DFT results

## TiS2, sheet
GGA-PBE results
lowest optical-branch frequency at the BZ center (negative for an imaginary mode): 128.8 cm⁻¹

## Ba2SnO4 [I4/mmm], on the lattice of Ba2PbO4
GGA-PBEsol results
lowest optical-branch frequency at the BZ center (negative for an imaginary mode): 68.93 cm⁻¹
average high-frequency dielectric constant: 4.428
static refractive index n(0) averaged over directions: 2.104
signed birefringence (nε − nω): 0.012

## Li₂SbNbO₆ [R3̄, No. 148]
MACE-MPA-0 (machine-learned potential) results
lowest optical-branch frequency at the BZ center (negative for an imaginary mode): 140.0 cm⁻¹

## Li₆CdCl₈ [Fm3̄m, No. 225]
RPBE results
lowest optical-branch frequency at the BZ center (negative for an imaginary mode): 74.31 cm⁻¹